Computed values

AsS2 in C2/m
functional: r2SCAN+D3(BJ)
avg. NN distance at the As site (5 neighbors): 2.526 Å